PBEsol on HSE06 geometries gives the Li-H pair (Li$_{Ga}$–H$_{i}$) in wurtzite gallium nitride (charge q = +1, electron spin 1, symmetry ≈ Cs) a N↑ − N↓ summed over all Ga atoms of 0.01 electrons, a N↑ − N↓ summed over all H atoms of 0.00 electrons, a N↑ − N↓ summed over all Li atoms of 0.04 electrons and a N↑ − N↓ summed over all N atoms of 1.95 electrons. PBEsol on HSE06 geometries predicts that a Li substitutional on Ga (Li$_{Ga}$) in monoclinic gallium oxide (q = 0, S = 1, 4-coordinate Ga site, mean Ga–O distance 1.84 Å, near-C1 symmetry) has a N↑ − N↓ summed over all Ga atoms of -0.03 electrons, a N↑ − N↓ summed over all Li atoms of -0.01 electrons and a N↑ − N↓ summed over all O atoms of 2.04 electrons.